Simulation summary

crystal	symmetry	theory	real part of the dielectric function at 633 nm	Im(ε) at 633 nm
HfNi2Sn2	P4/nmm	r2SCAN	2.2	23